hydroxylated anatase TiO2(001) surface with a terminal OH density of 4.7 nm⁻², reaction O-H* + Ti(NMe2)4 → O-Ti(NMe2)3* + HNMe2 (first ligand exchange), cell cross-section 1.28 nm² parallel to the surface
functional: RPBE//r2SCAN+rVV10
remark: r2SCAN+rVV10 missed its lab check on barriers; no saddle was found
overall barrier (largest rise from any state to a later one, desorption included): 0.01 eV

isolated neutral B–Cd atom pair, vs. Ecm, classical scattering on the repulsive part of V(r), lowest state found
functional: scalar-relativistic PBE0
remark: not checked against measurements
momentum-transfer cross section (at 100 eV): 2.48 Å²
momentum-transfer cross section (at 300 eV): 1.42 Å²
momentum-transfer cross section (at 1000 eV): 0.658 Å²
momentum-transfer cross section (at 3000 eV): 0.281 Å²

AlIn3As4 (space group P-43m), Si in an interstitial position (Si_i), ordered alloy
functional: r2SCAN+rVV10
remark: the guest may have taken a host atom's site
Bader charge of the Si atom (defect charge +4): 1.18 e

rutile SnO2 (space group P42/mnm), Sn-site Na (NaSn)
functional: DFT (r2SCAN)
Bader charge of the Na atom (defect charge 0): 0.86 e
Bader charge of the Na atom (defect charge -1): 0.87 e
Bader charge of the Na atom (defect charge -3): 0.87 e

gaseous Fe(allyl), name: (allyl)iron
functional: ωB97X-D3(BJ)
remark: a ground state's spin is unsure
zero-point energy: 1.871 eV

fluorinated α-Al2O3(0001) with 10.2 F/nm², reaction Al(C2H5)* + 2 F* → Al vacancy + AlF2(C2H5)(g) at a top Al atom (originally bonded to 3 F and 3 O), rebuilt surface structure, A_cell = 1.37 nm²
functional: ωB97M-V//r2SCAN+rVV10
remark: not checked against measurements; a state may be metastable; the starting site has a lower form; the surface has many rebuilt forms, and lower ones may exist
desorption energy of the etch product: 4.56 eV

wurtzite AlN with La on 16.7% of the cation sites, with the dopants confined to every second basal plane, stress-free, Al40La8N48 cell
functional: DFT-PBEsol
remark: the same calculation in r2SCAN+rVV10 missed its lab check
optical permittivity perpendicular to c: 5.80
optical permittivity along c: 5.63

a-SiCN:H with 21 at.% H (modeled as Si46N32C26H28), one Xe atom, saddle point at one cell's bottleneck, ring of 9 Si + 4 C + 5 N, center 1.3 Å from the closest atom of the pristine glass, closest contact d(Xe–H) = 2.36 Å
functional: r2SCAN+rVV10
remark: the glass is a bond-switching model
harmonic wavenumber of the guest with the glass held still (highest mode): 170 cm-1
harmonic wavenumber of the guest with the glass held still (2nd highest mode): 110 cm-1

amorphous porous organosilicate (SiCOH) with a 2:3 molar ratio of methyl groups to silicon (Si27C18O45H54 structural model), one CH4 molecule, bottleneck geometry for a single cell: centre to nearest atom of the empty glass 3.16 Å, shortest guest–glass separation H···H 2.90 Å
functional: rev-vdW-DF2 on r2SCAN+rVV10 geometries
remark: not checked against measurements; the glass is a bond-switching model
barrier to permeation (highest point of the easiest path through the glass, relative to the free gas): -0.14 eV
barrier to diffusion (highest point of the easiest path through the glass, relative to the lowest site): 0.05 eV

gaseous SbH2(SiMe3)⁺, doublet, cation of: dihydrido(trimethylsilyl)antimony
functional: ωB97X-D3(BJ)
Sb-H distance (center to ligand): 1.680 Å
Sb-Si distance: 2.638 Å
H-Sb-H angle: 100 degrees
H-Sb-Si angle: 115 degrees

gas-phase reaction Co(tBu-dad)2 → Co(tBu-dad) + tBu-dad, tBu-dad: 1,4-di-tert-butyl-1,4-diazabutadiene
functional: ωB97M-V//PBE0-D3(BJ)
remark: not checked against measurements; spin-contaminated; a ground state's spin is unsure
bond dissociation enthalpy at 298 K: 326.9 kJ/mol
Gibbs energy of reaction at 298 K and 1 bar: 261 kJ/mol
Gibbs energy of reaction at 500 K and 1 bar: 215 kJ/mol
Gibbs energy of reaction at 700 K and 1 bar: 169 kJ/mol

clean (111) surface of platinum, trimethoxy(propyl)silane adsorbed, cell footprint 1.07 nm²
functional: optB88-vdW//r2SCAN+rVV10
remark: not checked against measurements; its electronic state is in doubt
molecular adsorption energy (negative if bound): -1.28 eV

decomposition of chemisorbed or physisorbed Ti(NH)F to surface-bound Ti(NH) and F on N/Ti-terminated TiN(100)
functional: r2SCAN+rVV10//rev-vdW-DF2
remark: this method puts whole depositions too far uphill
reaction energy (each species adsorbed separately): 1.51 eV

vapor-phase elimination of atomic Cl from GaOCl to give GaO
functional: PBE0-D3(BJ)//ωB97X-D3(BJ)
remark: not checked against measurements
bond dissociation energy at 0 K: 3.63 eV

bare Mo(110), ordered monolayer of the phosphonic acid C12H11O3P (R-PO(OH)2 → RPO3H* + ½ H2, R = biphenyl-4-yl), 4.77 molecules per nm², 2 per cell
functional: rev-vdW-DF2
remark: this kind of calculation missed its lab check; such changes were mostly too negative
change in work function on coating: -2.39 eV

SiCl* + H* → HCl* + Si* on the silicon-terminated (10-12) surface of NbSi2
functional: harmonic transition-state theory on r2SCAN+rVV10//rev-vdW-DF2
remark: the same calculation in rev-vdW-DF2 missed its lab check on barriers
log10 of the forward rate constant in s⁻¹ (200 °C, per site at unit coverages): -8.4
log10 of the forward rate constant in s⁻¹ (300 °C, per site at unit coverages): -4.6
log10 of the forward rate constant in s⁻¹ (400 °C, per site at unit coverages): -2.0
log10 of the backward rate constant in s⁻¹ (300 °C, per site at unit coverages): 9.3

the gas-phase dissociation SnCl3(OSiH3)⁺ → SnCl2(OSiH3) + Cl⁺
functional: ωB97M-V//ωB97X-D3(BJ)
remark: not checked against measurements; the ion is at best metastable
dissociation energy at 0 K: 6.06 eV

amorphous In-Zn mixed oxide with a molar In-to-Zn ratio of 5:1, In atom (bonded to 6 O; 3.98 Å from the defect) at an O vacancy (charge +2; the missing O was bonded to 4 In; nearest metals In at 2.1 Å, In at 2.2 Å, In at 2.4 Å, In at 2.8 Å and In at 3.6 Å)
functional: HSE06 on r2SCAN geometries
remark: such values missed their lab check, which had only other elements; a learned potential made the glass
quadrupole coupling C_Q of ¹¹⁵In: -343 MHz

w-AlN, Al-site W (WAl), q = +3, without phonon-carrier scattering, orientational average
functional: r2SCAN + T-matrix and Boltzmann transport
remark: this method missed its lab check on dopants that give free carriers; the defect's scattering is probably a little low; rough, as it's largely extrapolated to long waves
lattice thermal conductivity at 300 K (1e21 defects/cm³): 23.0 W/(m K)

bare Ru(0001) versus amorphous Si3N4 with surface densities of 4.3 nm⁻² NH2 and 4.3 nm⁻² NH, initial uptake of tetrakis(dimethylamido)titanium after the inhibitor acetylacetone (enol) (100 Pa; a full layer wherever it stays), precursor gas at 10 Pa
functional: transition-state theory on r2SCAN+rVV10 (no better than guessing on published processes)
remark: this method missed its lab check on sticking probabilities; first steps on ideal surfaces, not a film's selectivity; one patch of a glass that a learned potential made; the slab has a lower form; this approach missed its lab check on selectivity
log10 of the uptake rate on Ru(0001) over that on Si3N4 (150 °C): -2.3
log10 of the uptake rate on Ru(0001) over that on Si3N4 (250 °C): -2.4
log10 of the uptake rate on Ru(0001) over that on Si3N4 (350 °C): -2.5

gaseous SbOCl2, name: dichlorooxoantimony
functional: ωB97X-D3(BJ)
Hirshfeld charge on the Sb atom: 0.54 e
Hirshfeld charge on the O atom: -0.22 e
Hirshfeld charge on each Cl atom: -0.16 e
Hirshfeld spin population on the Sb atom: 0.06
Hirshfeld spin population on the O atom: 0.89
Hirshfeld spin population on each Cl atom: 0.03

Cl at the Σ9 (114)[1-10] symmetric tilt grain boundary in fcc Cu, one solute atom per 1.08 nm²
functional: RPBE
remark: the same calculation in r2SCAN missed its lab check
segregation energy from a substitutional site in bulk Cu (negative if bound) (most stable site): -0.49 eV

thermal ALD of Rh on Rh(111) using sequential pulses of Rh(acac)3, O2 and NH3, doses: 10 Pa for 2 s then 100 Pa for 10 s then 100 Pa for 10 s, with 5 s purges, acac: acetylacetonate
functional: a mean-field microkinetic model on rev-vdW-DF2 (worse than guessing on published processes)
remark: this model missed its lab check; the model has no sink for the precursor's carbon, so any that stays limits growth; self-limited growth
net Rh growth per cycle (200 °C): 0.90 atoms/nm²
net Rh growth per cycle (300 °C): 0.89 atoms/nm²
net Rh growth per cycle (400 °C): 0.88 atoms/nm²

amorphous HfO2 with 6.7 OH/nm², reaction Ru(tmm)(CO)3 → Ru(tmm)(CO)2* + CO (Ru(tmm)(CO)3 = tricarbonyl(trimethylenemethane)ruthenium) at a full inhibitor layer of butylphosphonic acid (bound by BuPO3H2 + OH* → PC4H10O3* + H2O; 3.3 per nm²), less one molecule per cell,, cell footprint 1.19 nm²
functional: r2SCAN+rVV10
remark: not checked against measurements; an unconfirmed saddle; one patch of a glass that a learned potential made
transition-state energy (relative to the separated reactants): 1.36 eV
activation barrier (from the adsorbed state): 2.13 eV
shift of the transition-state energy by the inhibitor (inhibited less uninhibited surface, each at its best site): 0.65 eV

the reaction CoCp(CO)* → Co(CO)* + (Cp)* on Co/Si-terminated CoSi(100)
functional: r2SCAN+rVV10//rev-vdW-DF2
remark: the same calculation in rev-vdW-DF2 missed its lab check; the slab's lower magnetic state isn't used
activation barrier from the adsorbed reactant: 1.43 eV

L10 GaTi, relaxed using the r2SCAN functional
functional: HSE06 + Boltzmann transport with a constant relaxation time
remark: the same calculation in r2SCAN missed its lab check on Hall coefficients for a constant mean free path
ordinary weak-field Hall coefficient at 295 K (negative if electron-like) (field along a): -0.771 ×10⁻¹⁰ m³/C
ordinary weak-field Hall coefficient at 295 K (negative if electron-like) (field along c): -0.357 ×10⁻¹⁰ m³/C
ordinary weak-field Hall coefficient at 295 K (negative if electron-like) (averaged over directions): -0.633 ×10⁻¹⁰ m³/C

gas-phase DEA reaction WFCl4 + e⁻ → WFCl3 + Cl⁻
functional: PBE0-D3(BJ)//ωB97X-D3(BJ)
remark: not checked against measurements
thermochemical threshold energy at 0 K: -0.44 eV

Pca2_1 HfO2:La with 6.25% La on the cation sublattice and 1.56% compensating plus 1.56% uncompensated V_O on the O sublattice, 0 GPa, Hf30La2O62 quasirandom supercell, single configuration
functional: DFT-PBEsol
remark: not checked against measurements
lattice constant a: 5.252 Å
lattice constant b: 5.036 Å
lattice constant c: 5.081 Å

bare RuAl(110), surface Al atom (bonded to 6 Ru and 2 Al, and to W of the adsorbate; 0.3 Å below the adsorbate-free surface's top heavy atom) beside intact adsorbed WCl5, coverage 1.00 per nm²
functional: RPBE ΔSCF on r2SCAN+rVV10 geometries
remark: its lab check passed, but had no case like this; at best metastable, as a reacted form is lower
core-level Al 2p3/2 binding-energy shift (relative to the substrate's own line): -0.35 eV

gaseous SbFCl2, name: dichlorofluoroantimony
functional: binary-encounter-Bethe (BEB) theory on Hartree-Fock orbitals with an ωB97M-V threshold
remark: not checked against measurements
total electron-impact ionization cross section at 12 eV: 0.124 Å²
total electron-impact ionization cross section at 15 eV: 1.07 Å²
total electron-impact ionization cross section at 20 eV: 3.47 Å²
total electron-impact ionization cross section at 30 eV: 6.89 Å²
total electron-impact ionization cross section at 50 eV: 9.73 Å²
total electron-impact ionization cross section at 70 eV: 10.4 Å²

polar orthorhombic (Pca21) HfO2 with B on 12.5% of the cation sites and compensating vacancies on 3.12% of the O sites, 0 GPa, Hf28B4O62 quasirandom supercell, single configuration
functional: DFT-PBEsol
remark: not checked against measurements
mean optical permittivity: 4.75

the gas-phase reaction AlH2(dmap) → AlH2(CH3N(CH2)CH3) + CH3CHO, dmap: 1-dimethylamino-2-propoxide
functional: ωB97M-V//PBE0-D3(BJ)
remark: this method missed its lab check on main-group barriers; the saddle lies below the separated products
activation enthalpy at 298 K (one step): 247.2 kJ/mol